Computed values

Q: What does the study of a defect (r²SCAN+rVV10, against HSE06's band edges) give for phosphorus incorporated on the sulfur sublattice in Sn2Y4K2S11 [P4/ncc, tetragonal]?
A: The defect formation energy at mid-gap under the most favorable growth conditions is 1.98 eV.

Task: estimate the the study of a defect (r²SCAN, against HSE06's band edges) result for a hydrogen interstitial defect in ordered Hg0.2Zn0.8Te [I-4, tetragonal].
Answer: defect formation energy at mid-gap under the most favorable growth conditions 1.89 eV

Q: What does the study of a defect (r²SCAN, against HSE06's band edges) give for a hydrogen interstitial defect in Ta2CaO6 [Pmc2_1, orthorhombic]?
A: The defect formation energy at mid-gap under the most favorable growth conditions is -0.15 eV.

Task: estimate the the study of a defect (r²SCAN, against HSE06's band edges) result for a hydrogen interstitial defect in Ir2CdS4 [Fd-3m, cubic].
Answer: defect formation energy at mid-gap under the most favorable growth conditions 2.12 eV and defect formation energy of interstitial hydrogen in the +1 charge state for EF at the top of the valence band 1.05 eV